Computed values

At the r2SCAN with spin–orbit coupling level, Rh3Pd2Pt3 (C2/m, No. 12) shows a magnetic anisotropy constant of 6.74 MJ/m³, a magnetic anisotropy energy of 1.6 meV per magnetic atom, a magnetic anisotropy field of 41 T, a magnetic hardness parameter of 6.99 and a bound on the energy product of 35 kJ/m³.